K2ZrSi3O9·H2O (P212121) | r2SCAN | density: 2.80 g/cm³ | cohesive energy: 5.76 eV/atom; vs experiment: density = 2.79 g/cm³ (umbite, single crystal)
Cu4MgNb2Te8 (No. 121) | HSE06 | calculated least direct gap: 1.77 eV
α-TiNBr (Pmmn), temperature: 300, bands: hse06, carriers: electrons, doping: 19 | AMSET (r2SCAN's bands fitted to HSE06's, without spin-orbit coupling) | Seebeck coefficient with 10¹⁹ electrons per cm³ at 300 K by AMSET: -257 μV/K | peak power factor with electrons at 300 K by AMSET: 12.5 μW/(cm K²) | peak power factor with electrons at 300 K by AMSET along the best axis: 22.0 μW/(cm K²) | ratio of the best axis's peak power factor with electrons at 300 K by AMSET to the worst axis's at that doping: 1000 | peak figure of merit with electrons at 300 K for an assumed lattice: 0.35
BIrLa (No. 14), temperature: 1200 | PET-MAD corrected by r2SCAN, by classical dynamics | mean linear thermal expansion from 300 K to 1200 K in dynamics under a potential corrected by DFT: 8.8 10⁻⁶/K